Calculated properties

r²SCAN run on Ni4Si3 (space group Pmc21) finished: magnetic moment = 0.00 μB per atom